Simulation summary

HSE06 predicts that a (110)-oriented CoMo4Nb5 surface (space group P4/mmm) (9.0 Å thick layer) has a calculated band gap of 0.00 eV.
HSE03 predicts that GaAlSc6O2 (space group Fmmm) has a calculated band gap of 0.00 eV.
HSE06 gives a (100)-oriented AgPd2Ca2 surface (space group Immm) (6.7 Å thick layer) a calculated band gap of 0.00 eV.
HISS predicts that a (001)-oriented TlAg2AsS4 surface (space group I222) (12.1 Å thick layer) has a calculated band gap of 2.45 eV.